Ba4Zn5Bi (C2/m) was studied in DFT (PBEsol) (remark: doubtful: the cell and its end members may not have kept one structure), where its Ba2Zn3–Ba2Bi3 mixing energy (Immm endmembers as reference) equals 16.87 meV per atom.